{"compound": "amorphous oxide with a metal composition of In:Ga:Zn = 3:1:2", "system": "O atom (neighbours Ga at 1.82 Å (which has 4 O), Ga at 1.90 Å (5 O), In at 2.40 Å (6 O), In at 2.45 Å (4 O); 2.19 Å from the defect) at an O vacancy (charge +1; the missing O was bonded to 2 In, 1 Ga and 1 Zn; nearest metals In at 1.7 Å, In at 1.9 Å, Ga at 2.2 Å, Zn at 3.0 Å and Ga at 3.4 Å)", "method": "r²SCAN", "remark": "a learned potential made the glass; it may ionize in a larger cell; this form is never the stable one in HSE06", "net s spin on the atom (in its PAW sphere) [electrons]": 0.008, "net p spin on the atom (in its PAW sphere) [electrons]": 0.070}
{"compound": "diamond cubic Si", "system": "substitutional Au adjacent to an O interstitial defect (Au_Si–Oᵢ), charge 0, spin 1/2, about Cs symmetry, nucleus: Si with 1 O at 1.62 Å, 2 Si at 2.33 Å and 1 Au at 2.42 Å, 3.99 Å from the atom with the most spin", "method": "HSE06", "remark": "the isotropic part lacks core polarization", "principal ²⁹Si hyperfine value (smallest in size) [MHz]": 12.4, "principal ²⁹Si hyperfine value (middle in size) [MHz]": 12.4, "principal ²⁹Si hyperfine value (largest in size) [MHz]": 14.6}